Simulation summary

W2N (space group P6_3/mmc, hexagonal) was studied in r²SCAN, where its elastic constant (C11) equals 550 GPa, its elastic constant (C12) equals 334 GPa, its elastic constant (C13) equals 216 GPa, its elastic constant (C33) equals 742 GPa and its elastic constant (C44) equals 135 GPa.
MnSc2UO8 (space group Cmmm) was studied in r2SCAN+U, where its formation energy equals -3.1 eV/atom.
Within r²SCAN, Ba2CuGa7 (space group P4mm, tetragonal) is found to have an elastic constant (C11) of 94.8 GPa, an elastic constant (C12) of 29.4 GPa, an elastic constant (C13) of 41.5 GPa, an elastic constant (C33) of 90.8 GPa, an elastic constant (C44) of 38.2 GPa and an elastic constant (C66) of 35.3 GPa.
Ni4PdPt3 (space group P4/mmm, tetragonal) was studied in r²SCAN, where its site moments (Pd) equals 0.29 μB.
Within r2SCAN+rVV10, C14H14BrFO (space group P1, triclinic) is found to have a mean electron effective mass of 8.00 m_e.
Within r2SCAN+rVV10, GdScH2Cl4 (space group P-6m2, hexagonal) is found to have a mean Bader charge (Gd) of 1.93 e, a mean Bader charge (Sc) of 1.94 e, a mean Bader charge (H) of -0.57 e and a mean Bader charge (Cl) of -0.68 e.
Within r2SCAN+rVV10, La2NiSb2 (space group P6_3/mmc, hexagonal) is found to have a shear modulus of 35.2 GPa, a Young's modulus of 91.4 GPa, a Poisson ratio of 0.30, a density of 6.93 g/cm³, a hydrostatic bulk modulus of 74.7 GPa and a universal anisotropy index of 0.49.
Within r2SCAN+U, orthorhombic Li2NiO2 is found to have an electron mass (along a) of 0.90 m_e, an electron mass (along c) of 1.4 m_e and an electron mass (along b) of 7.6 m_e.
TbCo2In (space group Pmma, orthorhombic) was studied in r²SCAN, where its density equals 8.96 g/cm³.
La3CeNd2N6 (space group C2/m, monoclinic) was studied in r²SCAN, where its interband ε2 (3 eV) equals 5.4 and its interband ε2 (5 eV) equals 3.4.
K2OsCdH6 (space group P-3m1) was studied in r²SCAN, where its formation energy equals -0.3 eV/atom.
Ag9Au2Zn (space group P4/mmm, tetragonal) was studied in r²SCAN, where its permittivity at 633 nm (ε1) equals -18 and its permittivity at 633 nm (ε2) equals 2.4.